Simulation summary

When ScZr8Co9Ni3Sn9 (P31m, #157) is calculated with r²SCAN, the largest atomic moment is 1.36 μB and the lead of parallel spins over the best other order is -20 meV per magnetic atom. We ran r²SCAN+rVV10 on Pd5As3 (Amm2, #38) and found that its formation energy is -0.35 eV per atom. When Y2Cr3S12 (P-1, #2) is calculated with r²SCAN, the shear modulus is 28 GPa and the Young's modulus is 71 GPa. We ran r²SCAN on Zr2TiBe3Si3 (P63/mcm, #193) and found that its net magnetic moment is 0.00 μB per atom. When SrBi2NiSe5 (Pnma) is calculated with r²SCAN, the theoretical least direct gap is 0.88 eV. We ran r²SCAN on VCo2Ni6Si2 (Immm, #71) and found that its formation energy is -0.27 eV per atom. We ran r²SCAN+rVV10 on Fr3KPt2BiSb3 (Pmn21, #31) and found that its theoretical band gap is 0.84 eV. When Lu2CuFeO5 (R3m) is calculated with r²SCAN+U, the formation energy is -2.73 eV per atom. We ran r²SCAN on CaFe8As24 (Pm-3, #200) (no spin) and found that its formation energy is -0.13 eV per atom. We ran r²SCAN on Ti5Si3C (P63/mcm, #193) and found that its net magnetic moment is 0.00 μB per atom. We ran r²SCAN on TiNbMn2Ge2 (P-62m, #189) and found that its largest atomic moment is 3.35 μB, its magnetisation is 0.71 T, its size of the spin polarisation at Fermi level is 30 % and its lead of parallel spins over the best other order is 15 meV per magnetic atom. We ran r²SCAN+rVV10 on WSi2O7 (C2, #5) and found that its formation energy is -2.74 eV per atom.